Q: What does r2SCAN with independent particles and HSE06's gap give for CdTc2O6S2 (space group No. 164)?
A: The electronic permittivity by independent particles is 4.92, the spread of the onset of absorption between polarisations is 0.06 eV, the limiting solar efficiency of a film 500 nm thick is 7.8 % and the absorption coefficient at 589 nm is 0.00 per μm.

Task: estimate the r2SCAN with independent particles and r2SCAN's gap result for AuSbTe (space group No. 15) (gap: own, wavelength: 589, thickness: 500).
Answer: electronic permittivity by independent particles 29.55

Task: estimate the r2SCAN+rVV10 with independent particles and HSE06's gap result for RbCuCdI6 (space group No. 3).
Answer: electronic permittivity by independent particles 6.24 and limiting solar efficiency of a film 500 nm thick 26.5 %

Task: estimate the r2SCAN+rVV10 with independent particles and HSE06's gap result for RbKAsP2 (space group No. 69).
Answer: electronic permittivity by independent particles 6.63, spread of the onset of absorption between polarisations 0.51 eV and absorption coefficient at 589 nm 11.43 per μm

Q: What does r2SCAN with independent particles and HSE06's gap give for Sr2ZrTiO6 (space group P4/mmm)?
A: The electronic permittivity by independent particles is 4.32, the Abbe number is 25.2, the spread of the onset of absorption between polarisations is 0.38 eV, the limiting solar efficiency of a film 500 nm thick is 0.1 % and the absorption coefficient at 589 nm is 0.00 per μm.

Task: estimate the r2SCAN+rVV10 with independent particles and HSE06's gap result for Tl3SbTe3 (space group P1) (gap: HSE06, wavelength: 589, thickness: 500).
Answer: electronic permittivity by independent particles 18.15

Task: estimate the r2SCAN+D4 with independent particles and r2SCAN+D4's gap result for SbSI (space group C2/m) (gap: own, wavelength: 589, thickness: 500).
Answer: electronic permittivity by independent particles 9.23
Measurements on SbSI (phase not stated) find an electronic permittivity of 10 (along c, 295 K).

Q: What does an independent-particle absorption spectrum (r2SCAN, shifted to HSE06's gap) give for Mg2PaN3 (space group No. 12)?
A: The electronic permittivity by independent particles is 5.90, the Abbe number is 19.7, the spread of the onset of absorption between polarisations is 0.06 eV and the theoretical height of the onset of absorption above the band gap is 0.54 eV.

Q: What does r2SCAN+rVV10 with independent particles and r2SCAN+rVV10's gap give for CsGeI3 (space group R3m)?
A: The electronic permittivity by independent particles is 7.30 and the spread of the onset of absorption between polarisations is 0.27 eV.

Task: estimate the an independent-particle absorption spectrum (r2SCAN, shifted to HSE06's gap) result for NaAg3S2 (space group No. 227).
Answer: electronic permittivity by independent particles 6.72, long-wave birefringence by independent particles 0.000, long-wave refractive index by independent particles 2.59, spread of the onset of absorption between polarisations 0.00 eV and theoretical height of the onset of absorption above the band gap 0.49 eV

Q: What does r2SCAN+rVV10 with independent particles and HSE06's gap give for cubic CsSnCl3 (space group No. 221)?
A: The electronic permittivity by independent particles is 5.06, the spread of the onset of absorption between polarisations is 0.00 eV and the absorption coefficient at 589 nm is 8.43 per μm.

Task: estimate the r2SCAN with independent particles and r2SCAN's gap result for RhSbTe (space group P213) (gap: own, wavelength: 589, thickness: 500).
Answer: electronic permittivity by independent particles 23.17

Q: What does r2SCAN with independent particles and HSE06's gap give for Na4Sn3F10 (space group No. 15)?
A: The electronic permittivity by independent particles is 2.53, the Abbe number is 21.6, the spread of the onset of absorption between polarisations is 0.08 eV and the absorption coefficient at 589 nm is 0.00 per μm.

Q: What does r2SCAN+rVV10 with independent particles and HSE06's gap give for Y4CdCl12 (space group No. 12)?
A: The electronic permittivity by independent particles is 3.91 and the limiting solar efficiency of a film 500 nm thick is 14.8 %.

Q: What does r2SCAN+rVV10 with independent particles and HSE06's gap give for Br3F (space group No. 8)?
A: The electronic permittivity by independent particles is 4.70, the Abbe number is 10.5, the spread of the onset of absorption between polarisations is 0.50 eV, the limiting solar efficiency of a film 500 nm thick is 3.3 % and the absorption coefficient at 589 nm is 0.00 per μm.

Q: What does r2SCAN with independent particles and HSE06's gap give for tetragonal SrTiO3 (space group No. 140)?
A: The electronic permittivity by independent particles is 4.97, the Abbe number is 18.2, the spread of the onset of absorption between polarisations is 0.02 eV and the absorption coefficient at 589 nm is 0.00 per μm.
As measured, SrTiO3 (perovskite, Pm-3m) has an electronic permittivity of 5.2.

Task: estimate the r2SCAN with independent particles and HSE06's gap result for Cs3Hg6Sn4F23 (space group C2/m).
Answer: electronic permittivity by independent particles 3.09, spread of the onset of absorption between polarisations 0.12 eV, limiting solar efficiency of a film 500 nm thick 0.8 % and absorption coefficient at 589 nm 0.00 per μm

Task: estimate the r2SCAN+rVV10 with independent particles and HSE06's gap result for Ba3NbAs3Se (space group No. 62).
Answer: electronic permittivity by independent particles 9.12, spread of the onset of absorption between polarisations 0.08 eV and absorption coefficient at 589 nm 13.61 per μm

Q: What does r2SCAN+rVV10 with independent particles and r2SCAN+rVV10's gap give for RbInI2 (space group No. 123)?
A: The electronic permittivity by independent particles is 5.23 and the spread of the onset of absorption between polarisations is 0.42 eV.

Task: estimate the r2SCAN+rVV10 with independent particles and HSE06's gap result for ScCl2F (space group No. 71).
Answer: electronic permittivity by independent particles 3.12, Abbe number 32.9, spread of the onset of absorption between polarisations 0.69 eV and absorption coefficient at 589 nm 0.00 per μm

Task: estimate the r2SCAN+rVV10 with independent particles and r2SCAN+rVV10's gap result for InGaTe5 (space group No. 82) (gap: own, wavelength: 589, thickness: 500).
Answer: electronic permittivity by independent particles 14.20

Task: estimate the r2SCAN with independent particles and HSE06's gap result for Hg3Ge3Si5O17 (space group No. 1).
Answer: electronic permittivity by independent particles 3.07, spread of the onset of absorption between polarisations 1.62 eV, limiting solar efficiency of a film 500 nm thick 2.7 % and absorption coefficient at 589 nm 0.00 per μm

Task: estimate the r2SCAN+rVV10 with independent particles and HSE06's gap result for NbI2Cl3 (space group P21) (gap: HSE06, wavelength: 589, thickness: 500).
Answer: electronic permittivity by independent particles 5.06

Q: What does r2SCAN with independent particles and HSE06's gap give for Hg6(PF6)Te4F3 (space group P1)?
A: The electronic permittivity by independent particles is 3.98, the Abbe number is 12.6, the spread of the onset of absorption between polarisations is 0.36 eV and the absorption coefficient at 589 nm is 0.00 per μm.